When rhombohedral Bi6TeO12 [R-3, no. 148] is calculated with r2SCAN meta-GGA, the elastic stiffness C11 is 97.1 GPa, the elastic stiffness C12 is 43.8 GPa, the elastic stiffness C13 is 44.8 GPa, the elastic stiffness C33 is 203 GPa, the elastic stiffness C44 is 24.6 GPa and the elastic stiffness C14 is 14.0 GPa. When PbTi2C MAX phase is calculated with r2SCAN meta-GGA, the elastic stiffness C11 is 257 GPa, the elastic stiffness C12 is 96.9 GPa, the elastic stiffness C13 is 55.4 GPa, the elastic stiffness C33 is 236 GPa and the elastic stiffness C44 is 72.9 GPa. We ran r2SCAN+U on CrW2O6 [P3] and found that its elastic stiffness C11 is 388 GPa, its elastic stiffness C12 is 180 GPa, its elastic stiffness C13 is 198 GPa, its elastic stiffness C33 is 285 GPa, its elastic stiffness C44 is 152 GPa and its elastic stiffness C14 is -3.5 GPa. We ran r2SCAN meta-GGA on monoclinic WTa [C2/m, no. 12] and found that its elastic stiffness C44 is 88.4 GPa, its elastic stiffness C55 is 90.6 GPa, its elastic stiffness C66 is 77.3 GPa, its elastic stiffness C15 is 8.7 GPa, its elastic stiffness C25 is 11.8 GPa and its elastic stiffness C35 is -3.5 GPa. When Ba2Pd6GaSi [C2/m] is calculated with r2SCAN meta-GGA, the elastic stiffness C44 is 27.9 GPa, the elastic stiffness C55 is 20.5 GPa, the elastic stiffness C66 is 33.9 GPa, the elastic stiffness C15 is 0.2 GPa, the elastic stiffness C25 is -14.8 GPa and the elastic stiffness C35 is 2.5 GPa. When monoclinic CoCaTeO6 [C2, no. 5] is calculated with r2SCAN+U, the elastic stiffness C44 is 48.3 GPa, the elastic stiffness C55 is 49.4 GPa, the elastic stiffness C66 is 75.2 GPa, the elastic stiffness C15 is 14.1 GPa, the elastic stiffness C25 is -15.1 GPa and the elastic stiffness C35 is 1.7 GPa. We ran r2SCAN+rVV10 on orthorhombic MnRb2SiS4 [Fddd, no. 70] and found that its elastic stiffness C11 is 61.1 GPa, its elastic stiffness C12 is 10.6 GPa, its elastic stiffness C13 is 9.5 GPa, its elastic stiffness C22 is 26.1 GPa, its elastic stiffness C23 is 12.4 GPa and its elastic stiffness C33 is 31.2 GPa. We ran r2SCAN meta-GGA on trigonal Pt2MgSc2Y [P-3m1, no. 164] and found that its elastic stiffness C11 is 147 GPa, its elastic stiffness C12 is 91.5 GPa, its elastic stiffness C13 is 57.0 GPa, its elastic stiffness C33 is 107 GPa, its elastic stiffness C44 is 33.3 GPa and its elastic stiffness C14 is -1.7 GPa. We ran r2SCAN meta-GGA on Ti2MnPd [P4/mmm] and found that its elastic stiffness C11 is 287 GPa, its elastic stiffness C12 is 111 GPa, its elastic stiffness C13 is 154 GPa, its elastic stiffness C33 is 234 GPa, its elastic stiffness C44 is 63.3 GPa and its elastic stiffness C66 is 52.0 GPa. When orthorhombic Pd5CaGe2 [Immm, no. 71] is calculated with r2SCAN meta-GGA, the elastic stiffness C44 is 36.2 GPa, the elastic stiffness C55 is 69.3 GPa and the elastic stiffness C66 is 45.2 GPa. When Ca2GaSi [Amm2] is calculated with r2SCAN meta-GGA, the elastic stiffness C44 is 30.3 GPa, the elastic stiffness C55 is 41.3 GPa and the elastic stiffness C66 is 47.0 GPa. We ran r2SCAN meta-GGA on orthorhombic Pt3Ni [Pmmm, no. 47] and found that its elastic stiffness C11 is 398 GPa, its elastic stiffness C12 is 179 GPa, its elastic stiffness C13 is 187 GPa, its elastic stiffness C22 is 300 GPa, its elastic stiffness C23 is 253 GPa and its elastic stiffness C33 is 316 GPa. We ran r2SCAN+U on triclinic VCaP2O7 [P-1, no. 2] and found that its elastic stiffness C24 is -4.6 GPa, its elastic stiffness C25 is 4.2 GPa, its elastic stiffness C26 is 30.7 GPa, its elastic stiffness C34 is 2.8 GPa, its elastic stiffness C35 is -14.0 GPa and its elastic stiffness C36 is -8.4 GPa. When CaYAsS [R3m] is calculated with r2SCAN meta-GGA, the elastic stiffness C11 is 129 GPa, the elastic stiffness C12 is 34.3 GPa, the elastic stiffness C13 is 38.7 GPa, the elastic stiffness C33 is 115 GPa, the elastic stiffness C44 is 51.3 GPa and the elastic stiffness C14 is 8.1 GPa. We ran r2SCAN meta-GGA on Sc2TaC2 [C2/c] and found that its elastic stiffness C11 is 346 GPa, its elastic stiffness C12 is 66.3 GPa, its elastic stiffness C13 is 80.6 GPa, its elastic stiffness C22 is 252 GPa, its elastic stiffness C23 is 59.5 GPa and its elastic stiffness C33 is 350 GPa. We ran r2SCAN meta-GGA on trigonal CaMgS2O8 [P-3m1, no. 164] and found that its elastic stiffness C11 is 171 GPa, its elastic stiffness C12 is 77.6 GPa, its elastic stiffness C13 is 41.6 GPa, its elastic stiffness C33 is 108 GPa, its elastic stiffness C44 is 41.7 GPa and its elastic stiffness C14 is 18.8 GPa. We ran r2SCAN+rVV10 on monoclinic C7H11NO3S [Cc, no. 9] and found that its elastic stiffness C46 is -0.4 GPa. We ran r2SCAN+rVV10 on monoclinic InMg2AgSe4 [Cm, no. 8] and found that its elastic stiffness C44 is 13.2 GPa, its elastic stiffness C55 is 15.6 GPa, its elastic stiffness C66 is 11.9 GPa, its elastic stiffness C15 is 5.4 GPa, its elastic stiffness C25 is -0.3 GPa and its elastic stiffness C35 is 1.0 GPa. When monoclinic Sn3InPt2Ca2 [Cm, no. 8] is calculated with r2SCAN meta-GGA, the elastic stiffness C46 is 0.1 GPa. When hexagonal Ca2NI [P63/mmc, no. 194] is calculated with r2SCAN meta-GGA, the elastic stiffness C11 is 118 GPa, the elastic stiffness C12 is 37.6 GPa, the elastic stiffness C13 is 23.2 GPa, the elastic stiffness C33 is 99.4 GPa and the elastic stiffness C44 is 29.2 GPa. When orthorhombic NbSr5N5 [Pbcm, no. 57] is calculated with r2SCAN meta-GGA, the elastic stiffness C11 is 137 GPa, the elastic stiffness C12 is 40.6 GPa, the elastic stiffness C13 is 55.9 GPa, the elastic stiffness C22 is 146 GPa, the elastic stiffness C23 is 50.0 GPa and the elastic stiffness C33 is 130 GPa. We ran r2SCAN meta-GGA on orthorhombic VMgLiO4 [Cmcm, no. 63] and found that its elastic stiffness C44 is 63.2 GPa, its elastic stiffness C55 is 45.8 GPa and its elastic stiffness C66 is 52.3 GPa. We ran r2SCAN meta-GGA on K2TeO2F4 [I4/m] and found that its elastic stiffness C11 is 28.8 GPa, its elastic stiffness C12 is 11.7 GPa, its elastic stiffness C13 is 12.5 GPa, its elastic stiffness C33 is 35.1 GPa, its elastic stiffness C44 is 7.6 GPa and its elastic stiffness C66 is 7.7 GPa. When rhombohedral Sc8CS4 [R-3m, no. 166] is calculated with r2SCAN meta-GGA, the elastic stiffness C11 is 153 GPa, the elastic stiffness C12 is 53.3 GPa, the elastic stiffness C13 is 49.8 GPa, the elastic stiffness C33 is 166 GPa, the elastic stiffness C44 is 57.5 GPa and the elastic stiffness C14 is 4.8 GPa. When orthorhombic Zr5Ge2Si2 [Cmce, no. 64] is calculated with r2SCAN meta-GGA (remark: elastically unstable), the elastic stiffness C11 is 264 GPa, the elastic stiffness C12 is 63.0 GPa, the elastic stiffness C13 is 70.3 GPa, the elastic stiffness C22 is 254 GPa, the elastic stiffness C23 is 66.8 GPa and the elastic stiffness C33 is 250 GPa. When hexagonal Ga2NiLa6 [P-62m, no. 189] is calculated with r2SCAN meta-GGA, the elastic stiffness C11 is 62.9 GPa, the elastic stiffness C12 is 29.2 GPa, the elastic stiffness C13 is 36.9 GPa, the elastic stiffness C33 is 44.3 GPa and the elastic stiffness C44 is 18.6 GPa. When monoclinic VMgSi2O6 [C2/c, no. 15] is calculated with r2SCAN+U, the elastic stiffness C44 is 63.4 GPa, the elastic stiffness C55 is 65.7 GPa, the elastic stiffness C66 is 90.9 GPa, the elastic stiffness C15 is 24.4 GPa, the elastic stiffness C25 is 2.9 GPa and the elastic stiffness C35 is 12.6 GPa. When tetragonal Zn4Pt5Pd4 [I4/m, no. 87] is calculated with r2SCAN meta-GGA, the elastic stiffness C16 is 21.4 GPa. We ran r2SCAN meta-GGA on Ba2Zn2(PO4)2(TeO3) [P21/c] and found that its elastic stiffness C11 is 80.4 GPa, its elastic stiffness C12 is 34.9 GPa, its elastic stiffness C13 is 31.8 GPa, its elastic stiffness C22 is 84.3 GPa, its elastic stiffness C23 is 45.1 GPa and its elastic stiffness C33 is 102 GPa. We ran r2SCAN+U+rVV10 on triclinic Ge2WF8 [P-1, no. 2] and found that its elastic stiffness C24 is -8.7 GPa, its elastic stiffness C25 is 0.2 GPa, its elastic stiffness C26 is -6.1 GPa, its elastic stiffness C34 is -5.8 GPa, its elastic stiffness C35 is -1.4 GPa and its elastic stiffness C36 is -4.6 GPa. We ran r2SCAN meta-GGA on hexagonal Ga2CaAs2 [P63/mmc, no. 194] and found that its elastic stiffness C11 is 128 GPa, its elastic stiffness C12 is 32.7 GPa, its elastic stiffness C13 is 30.5 GPa, its elastic stiffness C33 is 117 GPa and its elastic stiffness C44 is 43.3 GPa. When C10H22Br2N2 [C2/c] is calculated with r2SCAN+rVV10, the elastic stiffness C44 is 5.9 GPa, the elastic stiffness C55 is 6.8 GPa, the elastic stiffness C66 is 2.9 GPa, the elastic stiffness C15 is -2.5 GPa, the elastic stiffness C25 is 1.2 GPa and the elastic stiffness C35 is -1.8 GPa.